Computed values

## RuSi₂ [Fm-3m], with the lattice vectors of CoSi₂
CHGNet 0.3.0 (machine-learned potential) results
lowest optical phonon at the zone centre (negative if imaginary): 89.43 cm⁻¹

## Sn₂GeC₂ [Imm2]
PET-OMAD-S (machine-learned potential) results
remark: doubtful: the cells may differ in a second way, such as a distortion that only some of them made, so their differences needn't come from the stated change
volume: 19.7 Å³/atom

## TaSbO₅ [I4mm]
PBEsol+U results
volume: 18.8 Å³/atom

## Co₃Cu₂ [P-3m1], +3.6% uniaxial strain parallel to [0001]
MACE-MPA-0 (machine-learned potential) results
volume: 11.6 Å³/atom

## RuCoAl2 [P4/mmm]
GGA-PBEsol results
density of states within about 0.2 eV of the Fermi level: 0.569 states/eV per atom
mean Fermi velocity: 3.838 10⁵ m/s

## Si₃Ge₂Sn [Imm2], (001) in-plane biaxial strain of +2.4%
GGA-PBEsol results
energy relative to the unstrained cell: 10.01 meV/atom
mean in-plane stress, positive in tension: 2.846 GPa

## ZnPtF₆ [R-3]
GGA-PBE results
calculated band gap: 2.17 eV

## beta-GaAlO₃, (010) in-plane biaxial strain of +1.2%
MACE-MPA-0+D3(BJ) (machine-learned potential) results
volume: 10.4 Å³/atom